Calculated properties

We ran rVV10 on Pb2GeI6 (space group R-3m) (remark: without LO-TO splitting) and found that its maximum zone-center phonon frequency (no LO-TO splitting) is 155 cm^-1.